First-principles data

Within r2SCAN meta-GGA, GdLaN₂ in R3̄m, rhombohedral is found to have a critical temperature for antiferromagnetic order of 15 K, a mean-field ordering temperature of 25 K, a paramagnetic Curie temperature θp of 25 K and a bandwidth of the spin-wave dispersion of 2.8 meV.
Within r2SCAN meta-GGA, SmPdSi in Pnma (remark: metallic, and in good metals electrons carry most of the heat) is found to have a bulk/shear modulus ratio of 2.08, a longitudinal acoustic velocity of 4.70 km/s, a transverse wave speed cT of 2.54 km/s, a Debye velocity of 2.84 km/s, a Debye characteristic temperature of 313 K and a glass limit of κ_lat of 0.75 W/mK.